DFT results

1. Sc2PdGe (P21/m): r2SCAN crystallographic density Dx 5.83 g/cm^3, decomposition energy ΔEd (compound minus competing phases) 14 meV atom⁻¹, E_coh 4.92 eV/atom, density of states at the Fermi energy 0.17 per eV per atom
2. HoCdMnScO6 (Pc, #7): r2SCAN+U crystallographic density Dx 7.04 g/cm^3, decomposition energy ΔEd (compound minus competing phases) 31 meV atom⁻¹
3. Co3Bi (Cmcm, #63): r2SCAN+rVV10 crystallographic density Dx 10.19 g/cm^3, decomposition energy ΔEd (compound minus competing phases) 385 meV atom⁻¹, E_coh 4.00 eV/atom, density of states at the Fermi energy 0.75 per eV per atom
4. VAu5BeSb3 (Pmma, #51): r2SCAN+rVV10 crystallographic density Dx 11.50 g/cm^3, decomposition energy ΔEd (compound minus competing phases) 138 meV atom⁻¹, E_coh 3.60 eV/atom, density of states at the Fermi energy 0.47 per eV per atom
5. Ag(BF4)F (P4/n, #85): r2SCAN+rVV10 crystallographic density Dx 4.15 g/cm^3, decomposition energy ΔEd (compound minus competing phases) -37 meV atom⁻¹, E_coh 4.29 eV/atom
6. Fe2W3O12 (Pc, #7): r2SCAN+U crystallographic density Dx 6.01 g/cm^3, decomposition energy ΔEd (compound minus competing phases) 57 meV atom⁻¹; vs observed: Fe2W3O12 (tetragonal): density = 7150 kg/m³, or 7.15 g/cm³
7. Ba2AgAu6 (Cmcm): r2SCAN crystallographic density Dx 12.61 g/cm^3, decomposition energy ΔEd (compound minus competing phases) 94 meV atom⁻¹, E_coh 3.54 eV/atom, density of states at the Fermi energy 0.37 per eV per atom
8. In2Se3 (Imm2), no spin: r2SCAN+rVV10 crystallographic density Dx 5.33 g/cm^3, E_coh 3.34 eV/atom; vs observed: In2Se3 (orthorhombic): density = 5.67 g/cm³; In2Se3 (phase not stated): cohesive energy = 3.05 eV per atom (heats of formation)
9. ZnGaPO (P2_1, #4), spin-restricted: r2SCAN+rVV10 crystallographic density Dx 4.76 g/cm^3, E_coh 3.83 eV/atom
10. NaCr2W2OF11 (C2): r2SCAN+U crystallographic density Dx 5.15 g/cm^3, decomposition energy ΔEd (compound minus competing phases) 113 meV atom⁻¹
11. Ag2GaAlO4 (Pbcn): r2SCAN crystallographic density Dx 6.80 g/cm^3, decomposition energy ΔEd (compound minus competing phases) 5 meV atom⁻¹, E_coh 4.74 eV/atom
12. AlSnF7 (Cmcm, #63): r2SCAN crystallographic density Dx 4.24 g/cm^3, decomposition energy ΔEd (compound minus competing phases) 64 meV atom⁻¹, E_coh 4.56 eV/atom
13. Sr4SnO5 (P2_1/m, #11): r2SCAN crystallographic density Dx 5.29 g/cm^3, decomposition energy ΔEd (compound minus competing phases) 51 meV atom⁻¹, E_coh 5.12 eV/atom
14. Co2GeTe5 (C2/m): r2SCAN+rVV10 crystallographic density Dx 7.03 g/cm^3, decomposition energy ΔEd (compound minus competing phases) 99 meV atom⁻¹, E_coh 3.38 eV/atom, density of states at the Fermi energy 0.30 per eV per atom
15. La4CuP4O (C2/m, #12): r2SCAN+rVV10 crystallographic density Dx 5.39 g/cm^3, decomposition energy ΔEd (compound minus competing phases) 66 meV atom⁻¹, E_coh 5.65 eV/atom
16. Cr2SnTe5 (P6_3/mmc, #194): r2SCAN+rVV10 crystallographic density Dx 6.56 g/cm^3, decomposition energy ΔEd (compound minus competing phases) 151 meV atom⁻¹, E_coh 3.14 eV/atom, density of states at the Fermi energy 0.46 per eV per atom
17. B3NO6 (C2, #5): r2SCAN crystallographic density Dx 1.11 g/cm^3, decomposition energy ΔEd (compound minus competing phases) 75 meV atom⁻¹, E_coh 5.91 eV/atom
18. FeRhAl2 (P4/mmm), no spin: r2SCAN crystallographic density Dx 7.17 g/cm^3, E_coh 4.97 eV/atom, density of states at the Fermi energy 0.643 per eV per atom
19. NaTl3Lu2Mn2Sc2S10 (P3m1, #156): r2SCAN crystallographic density Dx 5.45 g/cm^3, decomposition energy ΔEd (compound minus competing phases) 10 meV atom⁻¹, E_coh 4.61 eV/atom
20. Cr3Be3C (Fd-3m, #227): PBEsol crystallographic density Dx 5.15 g/cm^3, decomposition energy ΔEd (compound minus competing phases) 0 meV atom⁻¹, density of states at the Fermi energy 0.31 per eV per atom
21. SrHf2CoP4 (P2_1/m, #11): r2SCAN+rVV10 crystallographic density Dx 7.03 g/cm^3, decomposition energy ΔEd (compound minus competing phases) 78 meV atom⁻¹, E_coh 5.44 eV/atom, density of states at the Fermi energy 0.33 per eV per atom
22. ZrSn2O6 (Pbcn): r2SCAN+rVV10 crystallographic density Dx 6.45 g/cm^3, decomposition energy ΔEd (compound minus competing phases) 39 meV atom⁻¹, E_coh 5.86 eV/atom
23. VAsO4 (I4_1md, #109): r2SCAN+U crystallographic density Dx 5.37 g/cm^3, decomposition energy ΔEd (compound minus competing phases) 22 meV atom⁻¹
24. Bi2Sb2Se2S (R-3m): r2SCAN+D4 crystallographic density Dx 6.86 g/cm^3, decomposition energy ΔEd (compound minus competing phases) 11 meV atom⁻¹, density of states at the Fermi energy 0.02 per eV per atom
25. stannite Cu2CdGeTe4: r2SCAN+rVV10 crystallographic density Dx 6.06 g/cm^3, decomposition energy ΔEd (compound minus competing phases) 13 meV atom⁻¹, E_coh 3.16 eV/atom; vs observed: density = 6.05 g/cm³ (tetragonal)
26. Ir4Ge3 (P2_1/m, #11): r2SCAN crystallographic density Dx 15.03 g/cm^3, decomposition energy ΔEd (compound minus competing phases) 50 meV atom⁻¹, E_coh 5.97 eV/atom, density of states at the Fermi energy 0.59 per eV per atom
27. PdScAlTe5 (R-3m), no spin: r2SCAN+rVV10 crystallographic density Dx 5.87 g/cm^3, E_coh 3.82 eV/atom, density of states at the Fermi energy 0.259 per eV per atom
28. GaSnO2 (R-3m): r2SCAN crystallographic density Dx 6.90 g/cm^3, decomposition energy ΔEd (compound minus competing phases) 131 meV atom⁻¹, E_coh 4.47 eV/atom, density of states at the Fermi energy 0.10 per eV per atom
29. NbGe6 (P3): r2SCAN crystallographic density Dx 5.83 g/cm^3, decomposition energy ΔEd (compound minus competing phases) 140 meV atom⁻¹, E_coh 4.24 eV/atom, density of states at the Fermi energy 0.18 per eV per atom
30. Mn3Zn (P4/mmm, #123): r2SCAN crystallographic density Dx 6.57 g/cm^3, decomposition energy ΔEd (compound minus competing phases) 37 meV atom⁻¹, E_coh 2.82 eV/atom, density of states at the Fermi energy 0.53 per eV per atom
31. Ag2TaSbO6 (Imma, #74): r2SCAN+rVV10 crystallographic density Dx 7.41 g/cm^3, decomposition energy ΔEd (compound minus competing phases) 37 meV atom⁻¹, E_coh 5.15 eV/atom
32. MgWMo2Se6 (P-1, #2): r2SCAN+rVV10 crystallographic density Dx 6.69 g/cm^3, decomposition energy ΔEd (compound minus competing phases) 128 meV atom⁻¹, E_coh 4.55 eV/atom, density of states at the Fermi energy 0.03 per eV per atom